Computed values

[SCAN] Hf3N4Zr (space group P63/mmc, No. 194): total magnetic moment per atom = 0.0 Bohr magnetons per atom
[r²SCAN] La2Si3 (space group P-1, No. 2) (remark: another defect is cheaper): energy cost of the most favourable interchange of two atoms of different species = 2.45 eV
[r²SCAN] Fe5GeNi6(100) surface (space group P4/mmm, No. 123): surface energy σ = 2.3 J m⁻²
[HSEsol] Ge7In16SnTe32 (space group I-4, No. 82): computed min. direct gap = 0.90 eV, density ρ = 5.50 g/cm3, ΔE vs. competing phases = 100 meV per atom
[HSE06+D3] Bi4SnTe7 (space group P-3m1, No. 164): computed band gap Eg = 0.6 eV
[r²SCANh] Ag12Al11InS12Se12 (space group P1, No. 1): E_form = -0.8 eV/atom
[r²SCAN] Mn2RuSn3 (space group Cmmm): E_form = -0.2 eV/atom
[r²SCAN] CaCdF8NaY (space group Pmmm, No. 47): total magnetic moment per atom = 0.0 Bohr magnetons per atom
[r²SCAN] As2MnRu (space group Pmc21, No. 26): E_form = -0.3 eV/atom
[r²SCAN] GeNi6Sc2(111) surface (space group C2/m, No. 12), NM calculation: surface energy σ = 1.9 J m⁻²
[r²SCAN] Bi2Zr4O11 (space group C2/c): smallest principal value of the conduction-band effective mass tensor = 0.57 m₀, largest principal value of the conduction-band effective mass tensor = 1.22 m₀, energy of the next band above the CBM at the same k-point, relative to the CBM = 0.22 eV, minimum interband spacing to the next-higher band over near-edge electron states = 0.03 eV, energy of the lowest opposite-spin conduction state above the conduction band minimum = 0.00 eV, mh* along the lightest direction = 2.11 m₀
[HSE06] ZrTiInN (space group P-3m1): maximum on-site magnetic moment = 0.10 μ_B, net magnetization = 0.03 T
[r²SCAN] Tb3NiSi2 (space group Pnma) (remark: 4f moments left out; the magnetic order is undecided): total magnetic moment per atom = 0.1 Bohr magnetons per atom
[r²SCAN] Hf4RuCu (space group P4/mmm), (103) surface: work function = 4.2 eV
[r²SCAN+rVV10] MgNd2Se4(100) surface (space group Fd-3m, No. 227): surface energy σ = 0.7 J m⁻²
[r²SCAN+rVV10] BaInSb (space group P4/nmm, No. 129): density ρ = 5.21 g/cm3, ΔE vs. competing phases = 193 meV per atom, E_coh per atom = 3.28 eV/atom, N(EF) = 0.35 per eV per atom